First-principles data

compound  symmetry  system  method  remark  result
amorphous In-Ga-Zn oxide (In:Ga:Zn = 1:1:2)  -  Zn atom (neighbours O at 1.84, 1.85 and 2.06 Å; nearest metal In at 2.81 Å; 1.91 Å from the defect) at an O vacancy (charge +1; the missing O was bonded to 3 In and 1 Zn; nearest metals Zn at 1.9 Å, In at 2.1 Å, In at 2.4 Å, In at 2.7 Å and Zn at 3.6 Å)  r²SCAN  not checked against measurements; a learned potential made the glass; it may ionize in a larger cell; the isotropic part lacks core polarization; this form is never the stable one in HSE06  isotropic HFCC of ⁶⁷Zn 28.8 MHz; principal ⁶⁷Zn hyperfine coupling constant of smallest magnitude 20.1 MHz; intermediate-magnitude principal value of the ⁶⁷Zn hyperfine tensor 27.9 MHz; ⁶⁷Zn HFC tensor principal value of greatest magnitude 38.3 MHz
CH3Cl adsorbed on Si-terminated Mo3Si(110)  -  -  optB88-vdW//rev-vdW-DF2  the same calculation in rev-vdW-DF2 missed its lab check on binding energies  ΔG_ads (harmonic approximation, 200 °C, 10 Pa) 0.56 eV; ΔG_ads (harmonic approximation, 300 °C, 10 Pa) 0.78 eV; ΔG_ads (harmonic approximation, 400 °C, 10 Pa) 0.99 eV
Ir substituting for Zr in amorphous Ru₅₀Zr₅₀  -  averaged over the different sites  RPBE on r2SCAN geometries  not checked against measurements; a learned potential made the glass; only 1 site gave a value  E_sub (vs. bulk Ir and bulk Zr) 1.14 eV
InGaZnO₄ (amorphous, quench rate = 270 K/ps)  -  O atom (neighbours Ga at 1.77 Å (which has 4 O), Ga at 1.86 Å (4 O), In at 2.10 Å (5 O); 3.3 Å from the defect) at an O vacancy (charge +2; the missing O was bonded to 1 In and 2 Ga; nearest metals Ga at 2.1 Å, In at 2.2 Å, Ga at 2.4 Å, Zn at 3.0 Å and Ga at 3.0 Å), broadened by 1 eV, energy scale aligned to the experimental peak of ZnO  LAK with a full core hole on r2SCAN geometries  not checked against measurements; a learned potential made the glass; includes a lasting rearrangement of the glass  O K-edge absorption cross section at the 1st of 3 peaks 1.17 Mb; O K-edge XAS peak cross-section (peak 2 of 3) 0.85 Mb; photoabsorption cross-section σ at the 3rd of 3 O K-edge peaks 0.37 Mb
NH₂/NH₃-terminated AlN(0001), with NH₂ on 3/4 and NH₃ on 1/4 of the topmost Al atoms  -  reaction N-H* + Mo(NtBu)2(NMe2)2 → N-Mo(NtBu)2(NMe2)* + HNMe2 (Mo(NtBu)2(NMe2)2 = bis(tert-butylimido)bis(dimethylamido)molybdenum), cell footprint 1.00 nm², gas pressure set to 10 Pa  transition-state theory on ωB97M-V//r2SCAN+rVV10  r2SCAN+rVV10 missed its lab check on sticking probabilities; a lower path may exist; the polar slab has an unscreened field  log10(k_−1/s⁻¹) for the reverse step at 250 °C 12.9; log10 of the reactive sticking coefficient at 250 °C -12.0
N-covered Ge(100) at 12.5 N atoms/nm², starting from the clean p(2×2) buckled-dimer surface  -  reaction NH3(g) → N(surface) + 3/2 H2(g), lateral cell area of 1.28 nm²  rev-vdW-DF2//r2SCAN+rVV10  r2SCAN+rVV10 missed its lab check on metals; a rebuilt layer, which a real surface needn't reach  average ΔE of reaction over the coverage range from zero to the present coverage 0.96 eV
dissociative (e,2e) reaction of gas-phase RuH(CO)₂ leading to neutral Ru(CO)₂ and the H⁺ ion  -  -  r2SCAN-D4//ωB97X-D3(BJ)  not checked against measurements  thermochemical threshold E_th(0 K) 16.27 eV
SiO₂(101) surface (α-cristobalite) bearing 4.9 OH/nm² as single silanols  -  reaction O-WF5* + SiH4 → O-WHF4* + SiH3F (ligand swap with a co-reactant; following O-H* + WF6 → O-WF5* + HF; the grafted W is bonded to one O of the surface), 1.63 nm² slab cell  transition-state theory on rev-vdW-DF2//r2SCAN+rVV10  not checked against measurements  log10 of the gas-surface reaction rate in s⁻¹ per free site at a reactant gas pressure of 1 Torr and 100 °C -10.6; log10 of the gas-surface reaction rate in s⁻¹ per free site at a reactant gas pressure of 1 Torr and 200 °C -8.0; log10 of the gas-surface reaction rate in s⁻¹ per free site at a reactant gas pressure of 1 Torr and 300 °C -6.3; log10 of the gas-surface reaction rate in s⁻¹ per free site at a reactant gas pressure of 1 Torr and 400 °C -5.1; log10 k_ads→TS (k in s⁻¹) at 100 °C -4.0; log10 k_ads→TS (k in s⁻¹) at 200 °C -1.0
hydroxylated β-Ga₂O₃ substrate, (010) face, OH site density 5.8 nm^-2 (terminal) and 5.8 nm^-2 (bridging)  -  reaction O-H* + ZnMe2 → O-ZnMe* + CH4 (first ligand exchange), 1.37 nm² slab cell  r2SCAN+rVV10  -  d(H–C) at the TS (bond formed) 1.44 Å; d(Zn–O) at the TS (bond formed) 2.92 Å; transition-state interatomic distance of the O–H bond broken in the reaction 1.21 Å; transition-state interatomic distance of the Zn–C bond broken in the reaction 2.14 Å; lower bound on the TS imaginary frequency 954 cm⁻¹
hydroxylated monoclinic HfO2(-111), with 2.3 terminal OH and 2.3 bridging OH per nm²  -  N atom (bonded to N) of intact adsorbed N2O, coverage 0.76 per nm²  r2SCAN on r2SCAN+rVV10 geometries  -  ground-state QTAIM charge of N 0.50 e
GaN  -  Cl-for-N substitution, 1E20 defects/cc, defect charge +2, free-carrier scattering off  PBEsol (partly with r2SCAN force constants) + T-matrix and Boltzmann transport  the same calculation in r2SCAN missed its lab check on dopants that give free carriers; the defect's scattering is probably a little low  avg. phonon-defect scattering rate (ΔIFC only, f = 1 THz) 0.062 ns⁻¹; avg. phonon-defect scattering rate (ΔIFC only, f = 1.5 THz) 0.36 ns⁻¹; avg. phonon-defect scattering rate (ΔIFC only, f = 2 THz) 1.4 ns⁻¹; avg. phonon-defect scattering rate (ΔIFC only, f = 3 THz) 41 ns⁻¹; avg. phonon-defect scattering rate (ΔIFC only, f = 4 THz) 86 ns⁻¹; avg. phonon-defect scattering rate (ΔIFC only, f = 6 THz) 66 ns⁻¹
α-GeTe  R3m, rhombohedral  Mg interstitial, atoms exchanged with reservoirs of the pure elements  rev-vdW-DF2 with HSE06 band edges  a lower state may be missing; not checked against measurements  defect formation enthalpy with the Fermi energy at midgap 0.56 eV; thermodynamically stable charge state at E_F = E_VBM + E_g/2 2 e
reaction Ru(C6H6)(chd)* → Ru(cyclo[CH2CHCHCHCHCH])(C6H6)* + H* on Ru(0001)  -  chd: 1,3-cyclohexadiene  r2SCAN+rVV10//rev-vdW-DF2  the same calculation in rev-vdW-DF2 missed its lab check  barrier height from the adsorbed reactant to the transition state 1.35 eV; transition-state energy relative to the gas-phase reactant -0.80 eV
Cl⁻ production by DEA to gas-phase WCl₂ with WCl as the neutral fragment  -  -  CCSD(T)//ωB97X-D3(BJ)  not checked against measurements; a ground state's spin is unsure  thermochemical threshold E_th(0 K) 0.96 eV
oxygen vacancy near the a-HfO₂/a-Al₂O₃ interface  -  distance to interface 2 = 1.9 Å, in a-Al₂O₃, nearest neighbors 3 × Al, 1 × Hf  HSE06  one site in one model  net spin polarization N↑ − N↓ in charge state +1 1 Bohr magnetons; closest Al–Al distance across the vacancy at charge +1 2.83 Å; Hirshfeld spin population of the most spin-polarized atom, Hf, charge state +1 0.26 Bohr magnetons
SiCl₃ on Si-terminated tetragonal MoSi₂(112) in the presence of preadsorbed nitrogen (7.3 × 10¹⁴ atoms/cm²)  -  simulation cell of 1.24 nm² in the surface plane  optB88-vdW//rev-vdW-DF2  the same calculation in rev-vdW-DF2 missed its lab check on clean surfaces; the surface itself rearranges; the layer rearranges into a lower form than its reference; an adsorbed state may be short-lived; may include a further rebuilding of the surface  ΔE_ads relative to the clean surface (positive = weaker adsorption) 0.38 eV
two-atom system of uncharged Cr and Hf in free space  -  lowest-energy spin-unrestricted solution found  scalar-relativistic ωB97M-V  unlike r2SCAN's  net number of unpaired spins at a separation of 0.3 Å 0.00; net number of unpaired spins at a separation of 0.35 Å 0.00
Ni3Si  Pm-3m  O trapped at a vacancy of Si  RPBE on rescaled r2SCAN geometries  not checked against measurements  base-10 logarithm of the number of vacancies per host atom needed to bind half of the oxygen atoms at 100 °C -18.6; base-10 logarithm of the number of vacancies per host atom needed to bind half of the oxygen atoms at 400 °C -10.8; base-10 logarithm of the number of vacancies per host atom needed to bind half of the oxygen atoms at 800 °C -7.2
Al₂Ti  Cmmm, orthorhombic  vacancy-mediated Al self-diffusion jump, migration between symmetry-equivalent Al sites at Wyckoff position 4j, jump length 2.71 Å, vector (0.5, -0.15, 0) in lattice coordinates, a < b setting  PBEsol + a wind-force scattering model  the same calculation in r2SCAN missed its lab check; the scattering model may not suit this case; its sign is often wrong in transition metals  electron-wind parameter K = ρZ_wind for I ∥ jump vector, counted negative when the wind drives the atom along the electron flow 38 μΩ cm
fourth intermediate in the aqueous cleavage of the Si-N bond of Si(NH2)F2-NH2 (a cluster model of silicon nitride) by F⁻  -  3 further explicit waters, etchant at 1 mol/L, associative path; at this point: adduct  B3LYP-D4/C-PCM  -  Si–N distance to the leaving group 2.001 Å; Si-O bond length (entering group) 1.760 Å; angle of the new bond relative to the bond to the leaving group 90 °
substitutional Si on the S site in freestanding 2H-MoS₂ monolayer  -  -  HSE06  such sites, shapes and spins missed their lab check  M_tot (spin only, q = -2) 0.0 Bohr magnetons; nearest-neighbor Si–Mo distance in charge state -2 2.56 Å; net atomic charge of Si from Bader analysis, charge state -2 0.11 e
π-phase Mg₃FeAl₉Si₅  -  after r2SCAN structural relaxation  PBEsol + Boltzmann transport with a constant mean free path  the same calculation in r2SCAN missed its lab check  apparent carrier density 1/(e·abs(⟨R_H⟩)) at 295 K 1.20 ×10²² cm⁻³; Hall mobility at 295 K normalized to a 1 nm mean free path 1.90 cm2/V·s
Mo(CH₂CHCHCH₂)(ads) → Mo(ads) + CH₂CHCHCH₂(ads) on Mo(110)  -  -  r2SCAN+rVV10//rev-vdW-DF2  this method puts whole depositions too far uphill  ΔE_rxn (species adsorbed separately) 0.04 eV
shorted metal-ferroelectric-metal structure of Pca2_1 Hf₀.₅Zr₀.₅O₂(001) with Ti-terminated TiN(111) as top and bottom electrodes  -  thickness 8 cation planes, ordered alloy, NaCl-type TiN strained to the film, abrupt single-domain model, cubic fluorite as the polarization reference, top interface with 1/2 additional F per outermost cation, polarization up (toward the top)  RPBE on r2SCAN+rVV10 geometries  the same calculation in HSE06 missed its lab check; sensitive to spin  electron barrier height for polarization directed away from the interface 0.83 eV; Schottky barrier for electrons Φ_Bn (P toward the contact) 0.67 eV; depth of the valence-band maximum below the electrode Fermi level (P away from the interface) 3.34 eV; Φ_p (P pointing toward the interface) 3.50 eV